Rb3KTl4Cl8 [R-3m] | r2SCAN+rVV10 | rms displacement along one axis at 0 K (Rb) 0.057 Å | rms displacement along one axis at 0 K (K) 0.069 Å | rms displacement along one axis at 0 K (Tl) 0.049 Å | rms displacement along one axis at 0 K (Cl) 0.072 Å
CrTaO<sub>4</sub> [#109] | r2SCAN+U | rms displacement along one axis at 0 K (Cr) 0.035 Å | rms displacement along one axis at 0 K (Ta) 0.027 Å | rms displacement along one axis at 0 K (O) 0.052 Å